DFT results

Ti2Mo2Au6N3 (space group R-3m), (0001) surface by r²SCAN → WF 5.08 eV
HfTi₂O₆ (space group C2/m) by r2SCAN+rVV10 → modulus of elasticity in shear 50 GPa, Young's modulus E 139 GPa
TcBe₃ (space group P6₃/mmc) by r²SCAN → density ρ 5.44 g/cm^3, decomposition energy ΔEd (compound minus competing phases) 127 meV per atom, cohesive energy 4.62 eV atom⁻¹, density of states at the Fermi energy 0.38 per eV per atom
AcNi5 (space group P6/mmm) by r²SCAN → Fermi velocity (RMS average) 3.42 10⁵ m/s, Drude plasma frequency for E ∥ a 3.70 eV, b-axis plasma energy ħω_p 3.70 eV, unscreened plasma frequency along c 4.32 eV
Cs₂CaBeCl₆ (space group Fm-3m) by r²SCAN → ΔEf -2.15 eV atom⁻¹
Y5Ru3 (space group P4/mmm) by r²SCAN → density ρ 6.52 g/cm^3, decomposition energy ΔEd (compound minus competing phases) 7 meV per atom, cohesive energy 5.26 eV atom⁻¹, density of states at the Fermi energy 0.49 per eV per atom
Rb2CuSb (space group Cmcm) by r²SCAN → modulus of elasticity in shear 7 GPa, Young's modulus E 17 GPa
WReON₃H₂ (space group Pm) by HSE → calculated energy gap 1.32 eV
Mg₈CdMo₁₅O₃₂ (space group Cm) by r2SCAN+U → average volume per atom 12.1 A^3/atom
TiGe2 (space group Cmcm) by LDA → net spin moment 0.00 μB per atom
As₂O₃ (space group Cc) by r²SCAN → ΔEf -1.26 eV atom⁻¹; vs measured: As2O3 (phase not stated): formation enthalpy -157 kcal/mol (298 K)
MgBe3Po2Te2 (space group Pmm2) by r2SCAN+rVV10 → modulus of elasticity in shear 26 GPa, Young's modulus E 68 GPa
CsCl-type PdAl by r²SCAN → average volume per atom 14.2 A^3/atom
Cu₂₈Zn₁₂Ga₁₁ (space group R3m) by r²SCAN → incompressibility 128 GPa
MoB(001) surface (space group Pnma) by r²SCAN → WF 4.17 eV
MnWO₄ (space group P2/c), start: HSE06 by G0W0 from HSE06 → bandgap from single-shot GW on top of HSE06 3.98 eV, G0W0/HSE06 lowest spin-allowed direct bandgap 4.09 eV, CBM exchange splitting (G0W0, HSE06 starting point) 0.00 eV, exchange splitting of the valence band maximum from G0W0 on top of HSE06 0.00 eV
HfNb₂O₆ (space group P4₂/mnm) by HSE → calculated energy gap 1.17 eV
FeHf(BO₃)₂ (space group P-1) by r2SCAN+U (remark: the magnetic order is undecided) → max. atomic moment 3.52 μB, Js 0.00 T, min(E_non-FM) − EFM 0.0 meV per magnetic atom
UO₂(SeO₃) (space group P2₁/m) by HSE → calculated energy gap 4.07 eV
YTi8O6 (space group P2/m) by a learned potential, on a structure that the potential relaxed and DFT didn't → volume after relaxation with a machine-learning interatomic potential instead of DFT 12.70 A^3/atom, E_f (MLIP energy and geometry, not DFT-relaxed) -2.314 eV atom⁻¹, machine-learned force field energy above the hull of competing phases (MLFF-optimised geometry, not optimised by DFT) 87 meV per atom
Ti₂TaN₃(10-10) surface (space group P6₃/mmc) by r²SCAN → WF 3.92 eV
Pd₂Hg₂Al(170) surface (space group Cmmm) by r²SCAN → E_surf 0.85 J/m^2
La2O (space group P4/mmm) by r²SCAN → modulus of elasticity in shear 29 GPa, Young's modulus E 77 GPa
ZnIn2GeN4 (space group Pc) by HSE → calculated energy gap 1.63 eV
Li₂ZrN₂ (space group P-3m1) by HSE → calculated direct band gap 3.54 eV, bandgap calculated with spin–orbit coupling (SOC) 2.75 eV
MnSn3O8 (space group P2/c), (211) surface by r2SCAN+rVV10 → E_surf 1.77 J/m^2
Zn₃BeAl₈O₁₆ (space group P-4m2) by r²SCAN → density ρ 4.41 g/cm^3, decomposition energy ΔEd (compound minus competing phases) 24 meV per atom, cohesive energy 5.90 eV atom⁻¹
GdMg₁₁Si₁₂O₃₆ (space group Pmm2) by r²SCAN → max. atomic moment 7.05 μB, Js 0.00 T, min(E_non-FM) − EFM -2 meV per magnetic atom
wurtzite ZnS by HSE → calculated energy gap 3.50 eV; vs measured: band gap 3.91 eV (2H, 2 K, gap at Gamma)
Ir₃O₇ (space group P2₁/c) by r²SCAN → density ρ 10.62 g/cm^3, decomposition energy ΔEd (compound minus competing phases) 57 meV per atom, cohesive energy 4.93 eV atom⁻¹, density of states at the Fermi energy 0.51 per eV per atom
ZrCo₇Ga₁₆ (space group I4/mmm) by r²SCAN → max. atomic moment 1.27 μB, Js 0.10 T, modulus of the electron spin polarization P(EF) 34 %
Pb₁₆PdZr₃Ti₁₂O₄₈ (space group P4mm) by r2SCANh (remark: with spin-orbit coupling) → decomposition energy ΔEd (compound minus competing phases) 36 meV per atom